DFT-r2SCAN gives CaMg$_2$TeO$_6$ [R3, No. 146] a slope of E$_g$ versus pressure of 41.2 meV/GPa, a theoretical dE_g/d ln V of -5.53 eV, a theoretical hydrostatic deformation potential of the lowest direct gap (dE/d ln V) of -5.80 eV and a B of 134 GPa.
DFT-r2SCAN predicts that V$_2$MoZn [P4/mmm, No. 123] has a magnetization M of 0.00 Bohr magnetons per atom.
r²SCAN+rVV10 shifted to the HSE06 gap predicts that MnTe [Pnma, No. 62] has a zero-frequency electronic refractive index of 2.59, a high-frequency dielectric constant of 6.70, a n(589 nm) of 2.84, a double refraction at long wavelengths of 0.060, a birefringence at 589 nm of 0.100 and an Abbe's number of 7.3. When MnTe (P63/mmc) is measured, the refractive index is 3.26 (at 589 nm). When MnTe (hexagonal, P63/mmc) is measured, the electronic permittivity is 11.5 (single crystal, 300 K, unpolarised light, Kramers-Kronig of IR reflectance).
DFT-r2SCAN gives Fe3B4 [Immm] a modulus of rigidity of 163 GPa, a Young's modulus of 405 GPa, a Poisson's ratio of 0.24, a theoretical density of 6.46 g cm⁻³, a B of 261 GPa and an A$_U$ of 0.20.